{"formula": "NbTaTiC₃", "sg": "I4mm", "case": "tantalum-site molybdenum, 1 in 5", "xc": "LDA", "electronic density of states near the Fermi level (within about 0.4 eV) [states/eV per atom]": 0.327}